Calculated properties

Sn4SSe3 [Pm]
functional: rev-vdW-DF2
remark: doubtful
hole mass (harmonic mean over directions): 0.391 m_e